Calculated properties

At the r2SCAN+SOC level, the (110) surface plane of WV$_3$ (space group Fm-3m) (8.5 Å film) shows a calculated band gap of 0.0 eV.